methylated amorphous SiO2 (a model of SiOCH), with 2.8 Si-CH3 and 1.4 OH per nm², reaction O-[C3H9Si]* + SiH2(NEt2)2 → O-SiH2(NEt2)* + [C3H9Si]NEt2 (SiH2(NEt2)2 = bis(diethylamino)silane) at a full inhibitor layer of (dimethylamino)trimethylsilane (bound by SiMe3(NMe2) + H* → SiC3H9* + C2H7N; 0.7 per nm²), 1.45 nm² cell by HSE06-D3(BJ)//r2SCAN+rVV10 (remark: not checked against measurements; an unconfirmed saddle; one patch of a glass that a learned potential made; the slab may have a lower form) => saddle-point energy relative to the isolated reactants 1.10 eV, activation energy from the adsorbed state 1.98 eV